| Formula | System | Method | Remark | Result |
|---|---|---|---|---|
| clean (0001) facet of Co | inhibitor layer of butanethiol (bound by BuSH → C4H9S* + ½ H2), 1.47 nm² supercell | rev-vdW-DF2//r2SCAN+rVV10 | r2SCAN+rVV10 missed its lab check on layers' densities and losses | saturation coverage, until sites run out or further molecules gain over 1.5 eV less than the first 6.1 molecules per nm² |
| bare Cu(111) | inhibitor layer of acetylacetone (enol) (bound by Hacac → C5H7O2* + ½ H2), 1.48 nm² cell | optB88-vdW//r2SCAN+rVV10 | r2SCAN+rVV10 missed its lab check on layers' densities and losses | saturation coverage, until sites run out or further molecules gain over 0.5 eV less than the first 3.4 molecules per nm² |
| disordered RuO₂ layer on Ru(0001), with 3.8 OH per nm² (a model of ruthenium's native oxide) | inhibitor layer of butanethiol (bound by BuSH + OH* → C4H9S* + H2O), 1.57 nm² supercell | r2SCAN+rVV10 | this method missed its lab check on layers' densities and losses; its electronic state is in doubt; one patch of a glass that a learned potential made; sensitive to the site | saturation coverage, until sites run out or further molecules gain over 1.0 eV less than the first 3.8 molecules per nm² |
| amorphous SiO₂ with 4.1×10¹⁴ OH/cm² | inhibitor layer of 1,2,4-triazole (bound by triazole + OH* → C2H2N3* + H2O), 1.45 nm² supercell | HSE06-D3(BJ)//r2SCAN+rVV10 | r2SCAN+rVV10 missed its lab check on layers' densities and losses; one patch of a glass that a learned potential made; the full layer is unfavourable at 200 °C and 100 Pa; the slab has a lower form; this layer may not form | saturation coverage, until sites run out or further molecules gain over 0.7 eV less than the first 3.4 molecules per nm² |
| clean (110) facet of Mo | inhibitor layer of CF3C2H4SH (bound by CF3C2H4SH → C3H4SF3* + ½ H2), 1.54 nm² supercell | optB88-vdW//r2SCAN+rVV10 | r2SCAN+rVV10 missed its lab check on layers' densities and losses; its electronic state is in doubt | saturation coverage, until sites run out or further molecules gain over 1.8 eV less than the first 5.9 molecules per nm² |
| amorphous Al2O3 with 7.2 OH per nm² | inhibitor layer of butylamine (bound by BuNH2 + OH* → C4H10N* + H2O), 1.11 nm² cell | r2SCAN+rVV10 | this method missed its lab check on layers' densities and losses; one patch of a glass that a learned potential made; some protons have moved; the full layer is unfavourable at 200 °C and 100 Pa; the slab has a lower form | saturation coverage, until sites run out or further molecules gain over 0.5 eV less than the first 3.6 molecules per nm² |
| clean TiN(100) surface | inhibitor layer of 1,2-ethanedithiol (bound by ethanedithiol → C2H5S2* + ½ H2), 1.78 nm² supercell | RPBE//r2SCAN+rVV10 | r2SCAN+rVV10 missed its lab check on layers' densities and losses | saturation coverage, until sites run out or further molecules gain over 0.9 eV less than the first 2.8 molecules per nm² |
| clean (110) facet of W | inhibitor layer of acetone (bound by acetone → C3H5O* + ½ H2), 1.48 nm² supercell | RPBE//r2SCAN+rVV10 | r2SCAN+rVV10 missed its lab check on layers' densities and losses | saturation coverage, until sites run out or further molecules gain over 1.9 eV less than the first 4.7 molecules per nm² |